Computed values

Task: estimate the r2SCAN+rVV10 result for rhombohedral Sr3SnSe4 (R3m).
Answer: formation energy -1.91 eV per atom

Q: What does PBE+U give for monoclinic Y5Fe2O12 (C2/m)?
A: The formation energy is -3.04 eV per atom.

Q: What does r²SCAN give for RbMg3Co2In6 (P6/mmm)?
A: The formation energy is -0.10 eV per atom.

Task: estimate the r²SCAN result for tetragonal MgIr3Pt2Zn4 (P4/mmm).
Answer: formation energy -0.42 eV per atom

Q: What does r²SCAN give for tetragonal EuGd2TlN (P4/mmm)?
A: The formation energy is -0.95 eV per atom.

Q: What does GGA-PBE give for monoclinic Al2V4O13 (C2)?
A: The formation energy is -2.48 eV per atom.

Task: estimate the r²SCAN result for tetragonal MgGeP2 (I-42d).
Answer: formation energy -0.40 eV per atom

Q: What does r2SCAN+U give for cubic Li4Fe3O8 (P4_132)?
A: The formation energy is -1.72 eV per atom.